DFT results

- HgBr₃ (space group C2, monoclinic): hybrid DFT (HSE06) calculated direct gap Eg,dir 3.159 eV, mh* (harmonic average over directions) 1.789 m0
- Sc4In2AlN7 (space group I4mm): DFT (PBEsol) V/N 11.3 Å³/atom